Cd2Te3Zn in I-4m2, tetragonal was studied in PBEsol, where its theoretical electronic band gap equals 0.8 eV.

hafnium carbide in Fm-3m, cubic (on the lattice of TaC) was studied in r2SCAN, where its total EPC strength λ equals 0.146 and its conduction-electron mean free path at room temperature equals 37.49 nm.